compound	symmetry	method	electronic DOS in a window of about ±0.2 eV centered on the Fermi energy [states/eV per atom]
orthorhombic HfGeSi	#22	GGA-PBEsol	0.306
orthorhombic PtSn4 intermetallic	#68	MS2	0.311